Computed values

AgCd2GaS2Se2 (space group No. 6), substitutional zinc impurity at the gallium site, 1 in 4 | GGA-PBEsol | energy of substitution: -0.13 eV
Cr23C6 (space group No. 225), substitutional chlorine impurity at the carbon site, 1 in 6 | HSE | DOS within ~0.4 eV of E_F: 0.539 states/eV per atom
(001) Zr5Te4 surface (space group No. 87), 7.6 Å film | GGA-PBEsol | DOS within ~0.2 eV of E_F: 1.008 states/eV per atom
CaAl2S2Se2 (space group No. 66) | GGA-PBEsol | calculated maximum gap around the Fermi energy: 3.114 eV | calculated occupied-unoccupied gap: 3.114 eV